DFT results

Within DFT (LDA), a S_O center (next to 1 Cd and 5 Mg) in Mg₃CdO₄ [Cmmm] (site fraction 1/16) (remark: doubtful: it includes the strain energy of another functional's geometry) is found to have a substitution energy E_sub of 4.25 eV.
Within HISS, the (100) surface of Na5HCl4 [I4/mmm] (7.8 Å film) is found to have a valence band maximum below the vacuum level of 6.30 eV.